Simulation summary

H3PO4-induced splitting of WO2(OH)-OWO2OH (WO3 model cluster) at its W–O bond under aqueous conditions (no further explicit waters, etchant at 1 mol/L, a path on which the metal first binds the new group) was studied in r²SCAN-D4/SMD//B3LYP-D4 (remark: this method missed its lab check; includes the metal's uptake of water; the metal may hold too few waters; forms with a further bridge, which can be much lower, were left out), where its G(reactant complex) − G(separated reactants) at 25 °C equals -14.6 kJ/mol, its free energy of the W–O bond-forming transition state TS1 relative to the isolated reactants at 25 °C equals -5.6 kJ/mol, its Gibbs energy change at 25 °C from the separated reactants to the first intermediate (bond uncleaved, metal bearing a new group other than water) equals -23.3 kJ/mol, its free energy of the second transition state (formation of the W–O bond) relative to the isolated reactants at 25 °C equals -7.6 kJ/mol, its second-intermediate free energy referenced to the free reactants (bond not yet broken, entering group other than water bonded to the metal, 25 °C) equals -19.0 kJ/mol and its ΔG_PC relative to isolated reactants (T = 25 °C) equals 6.8 kJ/mol. boron at the Σ7 (111) twist boundary in face-centered cubic copper (substituting on the most compressed Cu site, one solute atom per 1.16 nm²) was studied in r2SCAN (remark: this method missed its lab check), where its solute binding energy relative to an interstitial site in bulk Cu, negative if bound equals 0.11 eV. The nitrogen-vacancy pair (N_{i}–V_{Al}) in Al8Mo3 in C2/m (vacancy on the 4i Al site whose nearest neighbor is Al at 2.68 Å, cell with β = 101°) was studied in RPBE + defect scattering theory (remark: not checked against measurements; only the initial slope, as a whole at.% may add far less; may not be converged with the cell's size), where its orientationally averaged specific residual resistivity (dilute limit) equals 4370 μΩ cm per at.%. initially bare Si(111)-(2×2) adatom–rest-atom surface after adsorption of 7.8 HF per nm² (1.53 nm² cell) was studied in r²SCAN+rVV10 (remark: a rebuilt layer, which a real surface needn't reach; this method missed its lab check on level shifts), where its vacuum level shift relative to the unmodified surface, referenced to the electrostatic potential deep in the slab equals 0.95 eV. Within r²SCAN+rVV10, HNEt2 adsorbed on Ir(111), with a quarter layer of O in fcc hollows (2×2) (coverage 0.98 per nm², intact) (remark: not checked against measurements) is found to have an adsorption energy, negative when adsorption is favourable of -1.81 eV. Within HSE06 on r²SCAN+rVV10 geometries, La:HfO2 in the antipolar Pbca phase, 6.25 cation% La, with compensating V_O on 1.56% of O sites (clamped to the polar phase's (111) plane at -1% biaxial strain, in its own lowest orientation, one quasi-random Hf30La2O63 cell) (remark: not checked against measurements) is found to have an energy relative to the polar o-phase (Pca2_1) film of -3.8 meV per formula unit. A C atom (in C2H6N; bonded to 3 H and N; one of 4 alike) of the adsorbed product of the step Ti(NMe2)3* → Ti(NMe2)2* + NMe2* (earlier: Ti(NMe2)4 dissociates at its bond to NMe2) on pristine Mo(110) (coverage 0.89 per nm²) was studied in r²SCAN ΔSCF on r²SCAN+rVV10 geometries (remark: its lab check passed, but had no case like this; the product may have lower forms), where its C 1s core-level binding energy (CLBE, Fermi-level reference, aligned to one measured peak) equals 285.50 eV. The phosphorus-fluorine pair (P_{Ge}–F_{i}) in zinc-blende SiGe (an ordered alloy, charge 0, C3v symmetry, local vibrational mode: the highest of 5, mainly a stretch of Si-F) was studied in RPBE at r²SCAN's lattice, where its harmonic mode frequency ω (64-site supercell, Brillouin zone sampled at one point) equals 428 cm^-1. Within PBEsol on r²SCAN geometries, an interstitial Sn atom in amorphous SiOC with 9% C and no H (charge +2, Fermi level at mid-gap, mean over cells' lowest sites) (remark: not checked against measurements; the glass is a bond-switching model) is found to have an insertion energy relative to bulk Sn of 2.25 eV and a solution energy relative to a free tin atom of -1.31 eV. Within G0W0@ωB97X-D3(BJ)//ωB97X-D3(BJ), gaseous Al(NCO)3 (name: tris(isocyanato)aluminium) (remark: not checked against measurements) is found to have a binding energy of occupied level 8, counted from the highest, with levels of like energy grouped of 18.5 eV, a binding energy of occupied level 9, counted from the highest, with levels of like energy grouped of 20.1 eV, a binding energy of occupied level 10, counted from the highest, with levels of like energy grouped of 29.3 eV and a binding energy of occupied level 11, counted from the highest, with levels of like energy grouped of 34.3 eV. A scandium-for-aluminum substitution (ScAl) in InAlP2 in P-4m2 was studied in DD-RSH-CAM, where its closest scandium–phosphorus distance, charge state 0 equals 2.53 Å and its scandium displacement from the lattice site in the 0 charge state equals 0.01 Å. An O atom (bonded to 3 In; to 4 In without the defect; 3.06 Å from the defect) at interstitial H (charge -1; as a hydroxyl; nearest metals In at 2.6 Å, In at 2.6 Å, In at 2.7 Å, In at 2.7 Å and In at 3.1 Å) in amorphous In-Ga mixed oxide with a molar In-to-Ga ratio of 3:1 was studied in HSE06 on r²SCAN geometries (remark: such values missed their lab check; a learned potential made the glass; metals trap two of the electrons, and in HSE06 such forms are almost never as stable as charge +1; includes a lasting rearrangement of the glass), where its ¹⁷O QCC (C_Q) equals 5.49 MHz. Within r²SCAN+rVV10, one triplet O2 molecule in GeSe2 in non-crystalline form (at one cell's bottleneck, centred 2.47 Å from the nearest atom of the undisturbed glass, closest contact O to Se 3.01 Å, at the transition state) (remark: a learned potential made the glass; the search can miss sites where the gas takes an electron or reacts; the top is approximate, as no saddle converged) is found to have a highest harmonic frequency from the guest-only partial Hessian of 1540 cm^-1, a 2nd highest guest harmonic frequency in the frozen-host approximation of 170 cm^-1, a harmonic vibrational frequency of the guest's 3rd highest mode with the glass atoms frozen of 140 cm^-1, an ω_harm of the guest (4th highest mode, fixed host) of 100 cm^-1 and an ω_harm of the guest (5th highest mode, fixed host) of 80 cm^-1. A Ga atom (bonded to 4 O; 3.83 Å from the defect) at interstitial H (charge +1; as a hydroxyl; nearest metals In at 2.4 Å, Ga at 2.4 Å, Ga at 2.5 Å, In at 2.6 Å and In at 3.8 Å) in amorphous In-Ga oxide (In:Ga = 1:1) was studied in r2SCAN (remark: not checked against measurements; a learned potential made the glass; without the cell's charged background, about 0.2 eV higher per unit of positive charge; with the core hole its sign may differ), where its initial-state Ga 1s binding energy relative to the average for gallium in the defect-free film equals -0.01 eV and its initial-state gallium 1s core-electron binding energy minus that of the same atom without the defect equals 0.10 eV. Within CCSD(T)//ωB97X-D3(BJ), the gas-phase dissociative ionization e⁻ + AcOnBu → CH3CH2CH2CH2O + CH3CO⁺ + 2 e⁻ (parent molecule: butyl acetate) is found to have a thermochemical threshold at 0 K of 11.20 eV. Within PW6B95-D3(BJ)//ωB97X-D3(BJ), the homogeneous gas-phase protolytic reaction between W(NH2)Cl4 and NH3 producing W(NH2)2Cl3 and HCl (remark: the same calculation in ωB97M-V missed its lab check on transition metals' reaction enthalpies; strong spin-orbit coupling is left out) is found to have a reaction enthalpy ΔH_r (298 K) of 18.8 kJ/mol. Within transition-state theory on rev-vdW-DF2 with r²SCAN+rVV10's prefactor, a single germanium adatom on a bare GaN(10-10) surface (remark: the same calculation in r2SCAN+rVV10 missed its lab check on barriers; the adatom is metastable, as it's lower once it enters or rearranges the surface; assumes that the spin changes freely along the path) is found to have a rate constant k_hop(25 °C) per path, easiest direction of 45000 s⁻¹, a rate constant k_hop(100 °C) per path, easiest direction of 1.8e+06 s⁻¹, a rate constant k_hop(250 °C) per path, easiest direction of 1.2e+08 s⁻¹ and a rate constant k_hop(400 °C) per path, easiest direction of 1.3e+09 s⁻¹. Within transition-state theory on HSE06-D3(BJ)//r²SCAN+rVV10, the reaction O-Ti(NMe2)3* + O3 → O-Ti(NMe2)2(NMeCH2-OOOH)* (oxidant's insertion; following O-H* + Ti(NMe2)4 → O-Ti(NMe2)3* + HNMe2; the grafted Ti is bonded to one O of the surface) on hydroxylated anatase TiO2(001) surface with a terminal OH density of 4.7 nm⁻² (1.28 nm² cell) (remark: not checked against measurements; one determinant describes ozone poorly; the starting surface has a lower form) is found to have a decadic logarithm of the rate per available site in 1/s, from the gas phase over the barrier, at 1 Torr and 300 °C of 4.5 and a decadic logarithm of the rate per available site in 1/s, from the gas phase over the barrier, at 1 Torr and 400 °C of 4.0. The reaction OH* + H* → H2O(g) (recombinative desorption) at two neighbouring top atoms (Al-OH and Al-H) on otherwise H-terminated AlN(0001) (H on three top atoms in four, 1.00 nm² cell) was studied in transition-state theory on r²SCAN+rVV10 (remark: this method missed its lab check on barriers; a higher saddle may lie on the way; the products lie above the transition state), where its base-10 logarithm of the barrier-crossing rate constant in s⁻¹ at 1100 °C equals 4.7, its base-10 logarithm of the barrier-crossing rate constant in s⁻¹ at 1350 °C equals 6.0 and its base-10 logarithm of the barrier-crossing rate constant in s⁻¹ at 1600 °C equals 6.9. The reaction O-H* + InMe2(dmp) → O-InMe(dmp)* + CH4 (first ligand exchange; dmp = 3-dimethylaminopropyl) on α-cristobalite SiO2(101) surface with 4.9 single silanol groups/nm² (1.63 nm² cell) was studied in HSE06-D3(BJ)//r²SCAN+rVV10, where its computed E_LUMO − E_HOMO of the thin slab before the step (surface states counted) equals 7.75 eV, its E_HOMO (slab, vs. vacuum, before reaction) equals -9.20 eV, its E_LUMO of the slab vs. vacuum (before the step) equals -1.44 eV, its computed electronic gap of the thin slab model with its surface states in the TS structure equals 5.36 eV, its computed thin-slab band gap including surface states after the reaction and removal of any gaseous product equals 5.64 eV and its highest occupied level of the slab relative to the vacuum level after the reaction and removal of any gaseous product equals -6.44 eV. Within ωB97X-D3(BJ), the post-reaction complex of the gas-phase protolysis Sc(N(CH3)2)3 + HCOOH → Sc(N(CH3)2)2(HCOO) + HN(CH3)2 (singlet) is found to have an entropy relative to the separated reactants at 298 K and 1 bar of -164.1 J/(mol K) and a q_Hirshfeld (first reactant fragment) of 0.17 e. Within r2SCAN, an O atom (bonded to 1 In and 3 Zn; 3.91 Å from the defect) at interstitial H (charge -1; as H on metal; nearest metals Zn at 1.5 Å, Zn at 1.8 Å, Zn at 2.1 Å, Zn at 2.7 Å and Zn at 3.1 Å) in amorphous In-Zn mixed oxide with a molar In-to-Zn ratio of 1:3 (remark: not checked against measurements; a learned potential made the glass; usually not the lowest form at this charge; without the cell's charged background, about 0.2 eV higher per unit of positive charge; with the core hole its sign may differ) is found to have an initial-state O 1s binding energy relative to the average for oxygen in the defect-free film of 0.13 eV and an initial-state oxygen 1s core-electron binding energy minus that of the same atom without the defect of 0.01 eV. gaseous TiF4(AsH3) (name: (arsine)tetrafluorotitanium) was studied in binary-encounter-Bethe (BEB) theory on G0W0 levels//ωB97X-D3(BJ) (remark: not checked against measurements), where its Maxwellian EII rate coefficient at kT_e = 2 eV equals 9.8e-17 m³/s, its Maxwellian EII rate coefficient at kT_e = 3 eV equals 1.2e-15 m³/s, its Maxwellian EII rate coefficient at kT_e = 5 eV equals 1e-14 m³/s and its Maxwellian EII rate coefficient at kT_e = 10 eV equals 6.7e-14 m³/s. Within r²SCAN on HSE06 geometries, a bismuth-for-yttrium substitution (BiY) in C-type Y2O3 (charge -3, spin 1/2, on the Y site with 6 O at a mean 2.28 Å, about C1 symmetry, nucleus: O with 3 Y at 2.20 to 2.26 Å and 1 Bi at 2.36 Å, 2.36 Å from the atom with the most spin) (remark: this charge is never the stable one; in a test radical the isotropic part was over 25% off the all-electron value) is found to have an isotropic hyperfine parameter a for ¹⁷O of -19.6 MHz and a ¹⁷O dipolar hyperfine coupling T (A∥ = a_iso + 2T) of -8.11 MHz.